Computed values

crystal  system  theory  remark  lg(k/s⁻¹) for the reaction starting from the adsorbed state, 250 °C
rutile SnO2(110) bearing 4.7 on-top (terminal) OH and 4.7 bridging OH per square nanometre  reaction O-[C3H9Si]* + Ru(EtCp)2 → O-Ru(EtCp)* + [C3H9Si]EtCp (Ru(EtCp)2 = bis(ethylcyclopentadienyl)ruthenium) at a full inhibitor layer of (dimethylamino)trimethylsilane (bound by SiMe3(NMe2) + H* → SiC3H9* + C2H7N; 2.3 per nm²), 1.29 nm² cell, gas at 10 Pa  transition-state theory on optB88-vdW//r2SCAN+rVV10  not checked against measurements; from a constrained structure, not a true saddle; sensitive to the slab's thickness; with estimated vibrations  -38.9